DFT results

Within optB86b-vdW, a 5-layer stack of H-MoTe2 in AbA CaC AbA CaC AbA stacking (sites lettered from the bottom, anions in capitals) (remark: not checked against measurements; sensitive to the choice of valence shells) is found to have a layer-layer binding energy per vdW interface of 24.92 meV/Å².
5-layer MoS2 in AbA CaC BcB CbC BaB stacking (sites lettered from the bottom, anions in capitals) was studied in rev-vdW-DF2 (remark: not checked against measurements; this method probably binds layers somewhat too strongly), where its layer-layer binding energy per vdW interface equals 22.68 meV/Å².
a SnSe2-supported ZrSSe layer (S-Zr-Se bottom to top) under the AbC AcB → AbC BaC sliding transition (sites lettered from the bottom, anions in capitals, strained to a common lattice) was studied in optB86b-vdW (remark: not checked against measurements; sensitive to the choice of valence shells), where its interlayer binding energy per unit area for the AbC BaC stacking equals 20.83 meV/Å², its sliding energy barrier from AbC BaC stacking equals 20.53 meV per unit cell, its sliding barrier per area out of AbC BaC stacking equals 1.671 meV/Å², its sliding energy barrier from AbC AcB stacking equals 7.46 meV per unit cell and its τ_max for interlayer sliding out of AbC BaC stacking equals 342 MPa.
a bilayer of PtSSe (S-Pt-Se from the bottom) sliding from AbC AcB to AbC BaC stacking (sites lettered from the bottom, anions in capitals) was studied in rev-vdW-DF2 (remark: not checked against measurements; sensitive to the choice of valence shells), where its interlayer binding energy per unit area for the AbC BaC stacking equals 22.28 meV/Å², its sliding energy barrier from AbC BaC stacking equals 34.03 meV per unit cell, its sliding barrier per area out of AbC BaC stacking equals 2.986 meV/Å², its sliding energy barrier from AbC AcB stacking equals 22.18 meV per unit cell and its τ_max for interlayer sliding out of AbC BaC stacking equals 685 MPa.
a PtS2 monolayer on a polar CuGaP2Se6 monolayer (√3×√3 on 1×1 cells, rotated by 30°, the polar layer strained to fit, the polar layer's dipole towards PtS2, which lies on its side with the Cu) was studied in optB86b-vdW (remark: not checked against measurements; the polarity is only the starting one, as the polar layer doesn't keep both; sensitive to the choice of valence shells), where its interlayer cohesive energy equals 23.89 meV/Å² and its d_int (distance between the layers' facing atomic planes) equals 2.960 angstrom.
a 4-layer stack of WSi2N4 in AbBcBbA BcCaCcB AbBcBbA BcCaCcB stacking (sites lettered from the bottom, anions in capitals) was studied in rev-vdW-DF2 (remark: not checked against measurements; this method probably binds layers somewhat too strongly), where its layer-layer binding energy per vdW interface equals 23.63 meV/Å².
a HfSe2-supported HfSSe layer (Se-Hf-S bottom to top) under the AbC AcB → AbC BaC sliding transition (sites lettered from the bottom, anions in capitals, strained to a common lattice) was studied in rev-vdW-DF2 (remark: not checked against measurements; sensitive to the choice of valence shells), where its interlayer binding energy per unit area for the AbC AcB stacking equals 18.71 meV/Å², its sliding energy barrier from AbC AcB stacking equals 14.43 meV per unit cell, its sliding barrier per area out of AbC AcB stacking equals 1.215 meV/Å², its sliding energy barrier from AbC BaC stacking equals 12.16 meV per unit cell and its τ_max for interlayer sliding out of AbC AcB stacking equals 279 MPa.
a bilayer of α-In2Se3-type In2S3 (fourfold side down) sliding from AbBcA BaAcB to AbBcA CbBaC stacking (sites lettered from the bottom, anions in capitals) was studied in optB86b-vdW (remark: not checked against measurements; rough, as the gap is nearly or fully closed; a layer's own planes slip at some shifts, so it may keep its form only by symmetry; this method probably binds layers somewhat too strongly), where its interlayer binding energy (in AbBcA BaAcB stacking) equals 19.62 meV/Å².
a bilayer of H-WSeTe (Te-W-Se from the bottom) on H-WSeTe (Se-W-Te from the bottom) sliding from AbA BaB to AbA CbC stacking (sites lettered from the bottom, anions in capitals) was studied in rev-vdW-DF2 (remark: not checked against measurements; sensitive to the choice of valence shells), where its interlayer adhesion energy in AbA BaB stacking equals 24.51 meV/Å², its barrier height ΔE for sliding out of the AbA BaB registry equals 54.09 meV per unit cell, its interlayer slip barrier per unit area from the AbA BaB-stacked structure equals 5.360 meV/Å², its interlayer sliding barrier starting from AbA CbC stacking equals 0.52 meV per unit cell and its maximum shear stress along the interlayer sliding path out of AbA BaB equals 941 MPa.
a heterobilayer with GaSe-structured AlTe on top of polar α-In2Se3 (1×1 on 1×1 cells, the polar layer strained to fit, the polar layer's dipole towards GaSe-type AlTe, which lies on its fourfold side) was studied in optB86b-vdW (remark: not checked against measurements; sensitive to the choice of valence shells), where its interlayer cohesive energy equals 19.18 meV/Å² and its d_int (distance between the layers' facing atomic planes) equals 3.160 angstrom.
Within DFT (LDA), a bilayer of GaSe-type Ga2SeTe (Se-Ga-Ga-Te from the bottom) on SnSe2 sliding from AbC AbbA to AbC BccB stacking (sites lettered from the bottom, anions in capitals, strained to a common lattice) (remark: not checked against measurements; rough, as the gap is nearly or fully closed; the LDA lacks long-range dispersion) is found to have an interlayer binding energy (in AbC AbbA stacking) of 11.71 meV/Å².
Within rev-vdW-DF2, a 4-layer GaS slab in the AbbA/BccB/CbbC/BccB stacking order (sites lettered from the bottom, anions in capitals) (remark: not checked against measurements; this method probably binds layers somewhat too strongly) is found to have a layer-layer binding energy per vdW interface of 15.82 meV/Å².
multilayer WS2 with 4 layers arranged as AbA–BcB–CaC–AcA (sites lettered from the bottom, anions in capitals) was studied in rev-vdW-DF2 (remark: not checked against measurements; this method probably binds layers somewhat too strongly), where its layer-layer binding energy per vdW interface equals 22.62 meV/Å².
Within rev-vdW-DF2, a 5-layer stack of WSe2 in AbA BaB AcA BaB AbA stacking (sites lettered from the bottom, anions in capitals) (remark: not checked against measurements; sensitive to the choice of valence shells) is found to have a layer-layer binding energy per vdW interface of 22.79 meV/Å².
Al2Te3 bilayer of the α-In2Se3 type, fourfold faces on the outside, going from AbBcA BaCcB to AbBcA CbAaC stacking by sliding (sites lettered from the bottom, anions in capitals) was studied in optB86b-vdW (remark: not checked against measurements; sensitive to the choice of valence shells), where its interlayer cohesive energy equals 19.86 meV/Å² and its peak interlayer shear stress τ_max equals 318 MPa.
Within rev-vdW-DF2, an 8-layer stack of BN in Ab Bc Ca Ab Bc Ca Ab Bc stacking (sites lettered from the bottom, anions in capitals) (remark: not checked against measurements; this method probably binds layers somewhat too strongly) is found to have a layer-layer binding energy per vdW interface of 21.53 meV/Å².
Within rev-vdW-DF2, a ZrS2 monolayer on a polar CuInP2Se6 monolayer (√3×√3 on 1×1 cells, rotated by 30°, the polar layer strained to fit, the polar layer's dipole towards ZrS2, which lies on its side with the Cu) (remark: not checked against measurements; rough, as the gap is nearly or fully closed; sensitive to the choice of valence shells) is found to have an interlayer cohesive energy of 19.75 meV/Å² and a d_int (distance between the layers' facing atomic planes) of 3.060 angstrom.
Within rev-vdW-DF2, a stack of MoSe2, MoSe2 and WSe2 (bottom to top) in AbA BcB AbA stacking (sites lettered from the bottom, anions in capitals, strained to a common lattice) (remark: not checked against measurements; sensitive to the choice of valence shells) is found to have a layer-layer binding energy per vdW interface of 22.59 meV/Å².
a HfS2 monolayer on a polar CuInP2S6 monolayer (√3×√3 on 1×1 cells, rotated by 30°, the polar layer strained to fit, the polar layer's dipole towards HfS2, which lies on its side with the Cu) was studied in rev-vdW-DF2 (remark: not checked against measurements; this method probably binds layers somewhat too strongly), where its interlayer cohesive energy equals 18.94 meV/Å².
Within r2SCAN+rVV10, monolayer H-MoTe2 on a polar monolayer of CuBiP2S6 (√3×√3 on 1×1 cells, rotated by 30°, the polar layer strained to fit, the polar layer's dipole towards H-MoTe2, which lies on its side with the Cu) (remark: not checked against measurements) is found to have an interlayer cohesive energy of 19.68 meV/Å², a d_int (distance between the layers' facing atomic planes) of 3.380 angstrom, an electrostatic potential difference (top vacuum minus bottom vacuum) of 0.339 V and an electron transfer from the polar layer to H-MoTe2 of -1.51 ×10¹² cm⁻².
PtSSe over PtS2 (Se, Pt and S planes from the bottom up) under AbC AbC-to-AbC BcA sliding (sites lettered from the bottom, anions in capitals, strained to a common lattice) was studied in DFT (LDA) (remark: not checked against measurements; the LDA lacks long-range dispersion), where its AbC AbC stacking interlayer binding energy equals 17.58 meV/Å².
Within r2SCAN+rVV10, a 5-layer stack of MoSe2 in AbA BcB AbA BcB CaC stacking (sites lettered from the bottom, anions in capitals) (remark: not checked against measurements) is found to have a layer-layer binding energy per vdW interface of 21.73 meV/Å².